First-principles data

DFT-PBEsol gives O_N (site 4 of 4) in tantalum molybdenum nitride (Ta3Mo3N4) (space group P4mm) (x_O = 25%) a density of states within about 0.4 eV of the Fermi level of 0.332 states/eV per atom.

DFT-PBEsol gives Si_C in Nb5C2N3 (space group P-6m2) (substituted fraction x = 1/8) a density of states within about 0.4 eV of the Fermi level of 0.458 states/eV per atom.

DFT (LDA) gives V_Al× (next to 8 Al, 2 Nb and 2 Ti) in Ti-Nb-Al compound TiNbAl6 (space group C2/m) (24-atom supercell) a density of states within about 0.4 eV of the Fermi level of 0.485 states/eV per atom.

DFT-PBE predicts that V_Te× (site 2 of 3) in Sn4S4SeTe3 (space group Cm) (24-atom supercell) has a density of states within about 0.4 eV of the Fermi level of 0.244 states/eV per atom.

WC gives a two-dimensional (2D) nanosheet of Fe4S2TeSe (remark: doubtful) a density of states within about 0.4 eV of the Fermi level of 0.711 states/eV per atom.

DFT (LDA) predicts that S_N in Ti2CN (space group R-3m) (substituted fraction x = 1/7) has a density of states within about 0.4 eV of the Fermi level of 0.342 states/eV per atom.

DFT-r2SCAN gives As_Ge (next to 2 Ge and 8 Mo) in molybdenum germanide (Mo5Ge3) (space group I4/mcm) (x_As = 16.7%) a density of states within about 0.4 eV of the Fermi level of 0.666 states/eV per atom.

DFT-PBE predicts that Hf_Zr in zirconium nitride (Zr2N) (space group P42/mnm) (substituted fraction x = 1/16) has a density of states within about 0.4 eV of the Fermi level of 0.502 states/eV per atom.

DFT-PBEsol predicts that a neutral Ni-on-Ta antisite in TaNiSi (space group F-43m) (24-atom cell) has a density of states within about 0.4 eV of the Fermi level of 0.519 states/eV per atom.

PW91 predicts that Al_B (next to 2 B, 2 Co, 3 Fe and 2 Ni) in iron cobalt nickel boride (Fe2CoNiB4) (space group Pm) (x_Al = 6.25%) has a density of states within about 0.4 eV of the Fermi level of 0.518 states/eV per atom, a spin polarisation near the Fermi level of -37.09 %, a net spin moment of the cell of 3.995 μB and a largest spin moment on one atom of 0.740 μB.

revPBE gives tetragonal BaFe2As2 (space group I4/mmm) (remark: doubtful) a density of states within about 0.4 eV of the Fermi level of 0.792 states/eV per atom.

DFT (LDA) gives a two-dimensional (2D) nanosheet of TiZr3Te4P2 a density of states within about 0.4 eV of the Fermi level of 0.424 states/eV per atom.

DFT-PBEsol predicts that C15 Cr2Nb (remark: doubtful) has a density of states within about 0.4 eV of the Fermi level of 1.017 states/eV per atom.

DFT-PBE predicts that Ni2PSbS2 (space group P21) has a density of states within about 0.4 eV of the Fermi level of 0.499 states/eV per atom.

DFT-r2SCAN predicts that Al substituting for Zn in CuZnO2 (space group P-4m2) (1 in 8) has a density of states within about 0.4 eV of the Fermi level of 0.425 states/eV per atom, a spin polarisation near the Fermi level of -87.16 %, a net spin moment of the cell of 6.999 μB and a largest spin moment on one atom of 0.567 μB.

rev-vdW-DF2 gives Fe_Pt (next to 3 Se and 3 Te) in Pt2Se3Te (space group P3m1) (x_Fe = 25%) a density of states within about 0.4 eV of the Fermi level of 0.638 states/eV per atom, a spin polarisation near the Fermi level of -10.10 %, a net spin moment of the cell of 1.73 μB and a largest spin moment on one atom of 1.865 μB.

DFT-PBE predicts that the Ni-Ag-Cu-Sn compound Ni4AgCuSn2 (space group P4/mmm) has a density of states within about 0.4 eV of the Fermi level of 0.546 states/eV per atom.

DFT-r2SCAN predicts that V_S× in GeSSe (space group P-3m1) (54-atom supercell) has a density of states within about 0.4 eV of the Fermi level of 0.204 states/eV per atom.

DFT-PBEsol predicts that Cr3Si-type Mo3Si has a density of states within about 0.4 eV of the Fermi level of 0.481 states/eV per atom.

LAK gives Ge_Sn in δ-SnAu (space group P63/mmc) (substituted fraction x = 1/16) (remark: doubtful) a density of states within about 0.4 eV of the Fermi level of 0.282 states/eV per atom.

DFT-r2SCAN predicts that V_Hf× (site 1 of 2) in hafnium carbide (Hf6C5) (space group C2/m) (33-atom supercell) has a density of states within about 0.4 eV of the Fermi level of 0.227 states/eV per atom.

optB88-vdW predicts that Bi_Sc in scandium tantalum hydride (ScTaH2) (space group Pmmm) (doped with 25% bismuth and biaxially strained by -0.75% in the (001) plane (tetragonal {001})) has a density of states within about 0.4 eV of the Fermi level of 0.470 states/eV per atom.

DFT-r2SCAN predicts that tungsten nitride (WN) (space group P63mc) has a density of states within about 0.4 eV of the Fermi level of 0.635 states/eV per atom.

DFT-r2SCAN predicts that Sc2PCl3 (space group P4/mmm) (remark: doubtful) has a density of states within about 0.4 eV of the Fermi level of 0.234 states/eV per atom.

DFT-PBEsol predicts that titanium tungsten molybdenum silicide (Ti2WMoSi4) (space group Pmm2) has a density of states within about 0.4 eV of the Fermi level of 0.460 states/eV per atom.

DFT-PBEsol gives tantalum gallium phosphide (TaGaP) (space group P-62m) a density of states within about 0.4 eV of the Fermi level of 0.479 states/eV per atom.

r2SCAN+rVV10 gives La substituting for Sr in SrPd2As2 (space group I4/mmm) (1 in 5) a density of states within about 0.4 eV of the Fermi level of 0.395 states/eV per atom.

r2SCAN+D3(BJ) predicts that P_S (site 2 of 3) in TiZrS3Se (space group P3m1) (substituted fraction x = 1/12) (remark: doubtful) has a density of states within about 0.4 eV of the Fermi level of 0.226 states/eV per atom.

DFT-PBEsol gives Si_Cr× in chromium silicide (Cr3Si) (space group Pm-3n) (32-atom supercell) a density of states within about 0.4 eV of the Fermi level of 0.693 states/eV per atom.

DFT (LDA) gives Si_Al (site 1 of 2) in C14 Al2Zr (substituted fraction x = 1/24) a density of states within about 0.4 eV of the Fermi level of 0.371 states/eV per atom.

DFT-PBE gives Ge_i× in Ni2Pd2GeSi3 (space group Pm) (32-atom supercell) a density of states within about 0.4 eV of the Fermi level of 0.339 states/eV per atom.

rSCAN predicts that zirconium titanium nitride (ZrTiN2) (space group Cmmm) has a density of states within about 0.4 eV of the Fermi level of 0.384 states/eV per atom.